compound, symmetry, case, functional, remark, E_form [eV per atom], experiment
La₄PdNiO₈, "C2/m, monoclinic", -, PBEsol, not the ground state; doubtful: it includes the strain energy of another functional's geometry, -2.58, -
Ge₂ZrTiO₆, "Fm-3m, cubic", -, rSCAN, doubtful: it includes the strain energy of another functional's geometry, -2.19, -
Re2Se3Te, P3m1, -, PW91, doubtful: it includes the strain energy of another functional's geometry, 0.05, -
Mo₄CoNi, "R-3m, rhombohedral", -, PBE, -, 0.62, -
LiGaHf₂O₆, "Pmm2, orthorhombic", -, PBEsol, -, -2.57, -
Mg₁₀TlPb, "C2, monoclinic", -, PBE+D3(BJ), doubtful: it includes the strain energy of another functional's geometry, -0.01, -
MoRu, "R-3m, rhombohedral", -, r2SCAN, doubtful: it includes the strain energy of another functional's geometry, 0.17, -
Cd₂MnFeF₁₀, "P2₁/c, monoclinic", -, PBE+U, -, -2.62, -
Ga4AlPSb4, Cm, -, PW91, doubtful: it includes the strain energy of another functional's geometry, -0.21, -
Cd₂SbI, -, two-dimensional crystal, PBE, -, -0.25, -
TaVRh₂, "P4/mmm, tetragonal", -, PET-OMat-S (machine-learned potential), -, -0.41, -
Li₂MgSb, "P6₃/mmc, hexagonal", -, PBE, -, -0.35, -
Mg₃Hf₂O₇, "Cmc2₁, orthorhombic", -, MACE-MPA-0 (machine-learned potential), -, -3.19, -
GaAl₂BP₄, "Cm, monoclinic", -, MACE-MPA-0 (machine-learned potential), -, -0.21, -
Sn2ZrTiO6, P4/mmm, -, MACE-MPA-0 (machine-learned potential), -, -2.37, -
Pb₄AsTe₂Br, "P-1, triclinic", "ordered, space group P-1", LDA, doubtful: it includes the strain energy of another functional's geometry, -0.36, -
Hf4Ti3N7, C2/m, -, PET-OMAD-S (machine-learned potential), -, -1.93, -
In₂AlSb₂As, "P3m1, trigonal", -, PET-OMat-S (machine-learned potential), -, -0.17, -
Th2S3-type Ti2O3, Pnma, -, PBE, -, -2.89, Ti2O3 (R-3c): formation enthalpy -1500 kJ/mol (298 K)
Mn₂SiTeO₇, "Cm, monoclinic", -, PBEsol, -, -1.74, -
Ta₄NbC₅, "P-6m2, hexagonal", -, PBEsol, -, -0.25, -
Ga₃Al₃N₄As₂, "Pmm2, orthorhombic", -, PET-OMat-S (machine-learned potential), -, -0.51, -
Pt₃SSe₅, "P3m1, trigonal", -, PW91, doubtful: it includes the strain energy of another functional's geometry, -0.37, -
Ta₂WMo₂C₅, "P3m1, trigonal", -, PBE, doubtful: it includes the strain energy of another functional's geometry, -0.19, -